Simulation summary

1. ZrAu<sub>5</sub> (C2/m, no. 12): DFT (r2SCAN) ΔH<sub>f</sub> -0.32 eV/atom
2. LiMgCd<sub>6</sub> (P-6m2, no. 187): DFT (r2SCAN) ΔH<sub>f</sub> -0.13 eV/atom
3. MgPtAu (Cm): DFT (r2SCAN) ΔH<sub>f</sub> -0.61 eV/atom
4. SrMn4Sb12 (Im-3): DFT (r2SCAN) ΔH<sub>f</sub> -0.19 eV/atom
5. Pt<sub>8</sub>Al<sub>2</sub>Ge (C2/m, no. 12): DFT (r2SCAN) ΔH<sub>f</sub> -0.58 eV/atom
6. Ba2Mg4Ga3Al (P-4m2): DFT (r2SCAN) ΔH<sub>f</sub> -0.26 eV/atom
7. ordered CeOI<sub>0.75</sub>Br<sub>0.25</sub> (P4mm, no. 99): r2SCAN+rVV10 ΔH<sub>f</sub> -3.05 eV/atom
8. Na<sub>3</sub>Mn<sub>2</sub>NpS<sub>6</sub> (C2/m, no. 12): DFT (r2SCAN) ΔH<sub>f</sub> -1.41 eV/atom
9. Y<sub>6</sub>MgS<sub>8</sub> (Fm-3m, no. 225): DFT (r2SCAN) ΔH<sub>f</sub> -2.26 eV/atom
10. Ta<sub>6</sub>Mn<sub>5</sub>Ru (Immm, no. 71): DFT (r2SCAN) ΔH<sub>f</sub> -0.18 eV/atom
11. Mg<sub>3</sub>TiIr<sub>2</sub> (Fd-3m, no. 227): DFT (r2SCAN) ΔH<sub>f</sub> -0.59 eV/atom
12. RaCaBr<sub>4</sub> (P2/c, no. 13): r2SCAN+rVV10 ΔH<sub>f</sub> -2.37 eV/atom
13. Rb2KTlBr4 (P2/m): r2SCAN+rVV10 ΔH<sub>f</sub> -1.71 eV/atom
14. Ba<sub>3</sub>NpP<sub>2</sub>N<sub>6</sub> (P-3m1, no. 164): DFT (r2SCAN) ΔH<sub>f</sub> -1.14 eV/atom
15. CrCoNiGa (F-43m): DFT (r2SCAN) ΔH<sub>f</sub> -0.17 eV/atom
16. KNpF<sub>8</sub> (P4/nmm, no. 129): DFT (r2SCAN) ΔH<sub>f</sub> -2.93 eV/atom
17. Mg<sub>5</sub>MnSb<sub>4</sub> (P3m1, no. 156): r2SCAN+rVV10 ΔH<sub>f</sub> -0.42 eV/atom
18. C<sub>16</sub>H<sub>14</sub>CdN<sub>6</sub> (P2<sub>1</sub>/c, no. 14): r2SCAN+rVV10 ΔH<sub>f</sub> -0.01 eV/atom
19. MnInBr2F (P4/mmm): r2SCAN+U+rVV10 ΔH<sub>f</sub> -1.52 eV/atom
20. Ti6IrSn2 (P-62m): DFT (r2SCAN) ΔH<sub>f</sub> -0.48 eV/atom
21. ErTmAg2Te4 (Cmm2): r2SCAN+rVV10 ΔH<sub>f</sub> -1.06 eV/atom
22. Nb<sub>2</sub>Ni<sub>9</sub>Au (P4/mmm, no. 123): DFT (r2SCAN) ΔH<sub>f</sub> -0.15 eV/atom
23. NbNiRuZn (I-4m2, no. 119): DFT (r2SCAN) ΔH<sub>f</sub> -0.27 eV/atom
24. Ca<sub>2</sub>Au<sub>2</sub>Al (C2/m, no. 12): DFT (r2SCAN) ΔH<sub>f</sub> -0.75 eV/atom
25. Sr<sub>2</sub>HgSb<sub>2</sub> (Cmc2<sub>1</sub>, no. 36): r2SCAN+rVV10 ΔH<sub>f</sub> -0.96 eV/atom
26. Li<sub>2</sub>PtI<sub>6</sub> (R-3, no. 148): r2SCAN+rVV10 ΔH<sub>f</sub> -0.72 eV/atom
27. Fr<sub>2</sub>RbZrOF<sub>5</sub> (I4mm, no. 107): DFT (r2SCAN) ΔH<sub>f</sub> -3.34 eV/atom
28. ordered Na<sub>1.5</sub>Li<sub>0.5</sub>HfTe<sub>3</sub> (C2/m, no. 12): r2SCAN+rVV10 ΔH<sub>f</sub> -1.09 eV/atom
29. SrAl(PO<sub>4</sub>)<sub>2</sub> (P-3m1, no. 164): DFT (r2SCAN) ΔH<sub>f</sub> -2.72 eV/atom
30. La<sub>3</sub>Y<sub>2</sub>Mg<sub>3</sub> (Immm, no. 71): DFT (r2SCAN) ΔH<sub>f</sub> -0.07 eV/atom
31. Na<sub>3</sub>AuO (Pm-3m, no. 221): DFT (r2SCAN) ΔH<sub>f</sub> -0.92 eV/atom
32. Mn<sub>5</sub>Co (Cmmm, no. 65): DFT (r2SCAN) ΔH<sub>f</sub> -0.06 eV/atom